DFT results

formula  case  functional  remark  result
hydroxylated α-Al2O3(0001), with 15.3 bridging OH per nm²  band of the Al-O stretch of O bonded to two Al and Hf (mixed with the bend of CH bonded to two C; one mode per cell) at the reacting site after the step O-H* + Hf(MeCp)2Me(OMe) → O-Hf(MeCp)2(OMe)* + CH4, 1.4 nm² cell  PBEsol  the product may have lower forms  mean bond distance of the stretching bonds 1.821 angstrom
bare monoclinic HfO2(-111)  band of the antisymmetric N-C stretch of CH3 bonded to N (mixed with the rock of CH3 bonded to N; the higher in wavenumber of 2 such; one mode per cell) at the reacting site after the step SiMe2(NMe2)2 → SiMe2(NMe2)* + NMe2*, 1.3 nm² cell  PBEsol  the product may have lower forms  mean bond distance of the stretching bonds 1.444 angstrom
amorphous SiO2 surface with 4.1 OH groups per nm²  band of the Si-O stretch of O bonded to Hf and Si (mixed with the antisymmetric Hf-O stretch of O bonded to Hf and Si; the lower in wavenumber of 2 such; one mode per cell) at the reacting site before the step (O)2HfCl2* + H2O → (O)2HfCl(OH)* + HCl (earlier: HfCl4 binds at O-H and loses Cl as HCl, then the grafted group loses Cl as HCl to another O-H), A_cell = 1.5 nm²  rev-vdW-DF2  one small patch, and a learned potential made the glass  mean bond distance of the stretching bonds 1.616 angstrom
Ru(0001), with a quarter layer of O in hcp hollows (2×2)  band of the antisymmetric C-H stretch of CH3 bonded to N (the lower in wavenumber of 2 such; 4 modes per cell) at the reacting site after the step Ti(NMe2)4 → Ti(NMe2)3* + NMe2*, A_cell = 1.0 nm²  r2SCAN+rVV10  the product may have lower forms  mean bond distance of the stretching bonds 1.102 angstrom; longitudinal interatomic force constant (Cartesian IFC) of the bond 27.1 eV/Å²
amorphous InGaZnO4 surface with 6.9 OH groups per nm²  band of the Ti-O stretch of O bonded to Ga and Ti (one mode per cell) at the reacting site after the step O-H* + TiCl4 → O-TiCl3* + HCl, A_cell = 1.2 nm²  PBEsol  one small patch, and a learned potential made the glass; the product may have lower forms  mean bond distance of the stretching bonds 1.721 angstrom
otherwise H-passivated (110) surface of Si  band of the antisymmetric C-H stretch of CH3 bonded to Si (2 modes per cell) at the reacting site after the step SiH3CH3(g) → SiH2CH3* + H* (at two bonded surface atoms (bare Ge and bare Ge)), A_cell = 1.3 nm²  rev-vdW-DF2  the product may have lower forms  mean bond distance of the stretching bonds 1.102 angstrom
NH2/NH-terminated β-Si3N4(0001) (6.0 NH2 nm⁻², 6.0 NH nm⁻²)  band of the Mo-N stretch of N bonded to Mo and Si (mixed with the Si-N stretch of N bonded to Mo and Si; twist of NH2 bonded to two Si; one mode per cell) at the reacting site before the step N-MoF5* + NH3 → N-MoF4(NH2)* + HF (earlier: MoF6 binds at N-H and loses F as HF; one surface proton had also moved), A_cell = 1.5 nm²  rev-vdW-DF2  -  mean bond distance of the stretching bonds 1.783 angstrom
bare Mo(110)  band of the Ga-C stretch of CH3 bonded to Ga (one mode per cell) at the reacting site after the step GaMe3 → GaMe2* + Me*, 1.1 nm² cell  PBEsol  the product may have lower forms  mean bond distance of the stretching bonds 1.966 angstrom